HfTaPdSi2 (space group Cm) by rSCAN (remark: doubtful: it includes the strain energy of another functional's geometry) → energy of mixing from Hf2PdSi2 and Ta2PdSi2 in the Immm structure -17.73 meV/atom